{"formula": "thermal ALD of TiSi on Si-terminated TiSi(210) (axes b < c < a) from Ti(N(CH3)2)3Cp, then SiH3N(CH3)2", "case": "doses: 10 Pa for 2 s then 100 Pa for 10 s, with 5 s purges", "xc": "a mean-field microkinetic model on r2SCAN+rVV10//rev-vdW-DF2 (worse than guessing on published processes)", "remark": "this model missed its lab check; the model has no sink for the precursor's carbon, so any that stays limits growth; no growth of TiSi, with solid SiC favoured; that may be false, as this functional puts deposition too far uphill; not yet steady", "net Si growth per cycle (200 °C) [atoms/nm²]": 0.00, "net Ti growth per cycle (200 °C) [atoms/nm²]": 0.00}